Computed values

According to HISS, MnFeAu4Ga2 in P4/mmm (on the lattice of MnFePt4Ga2) has a net magnetization of 1.00 μB per atom.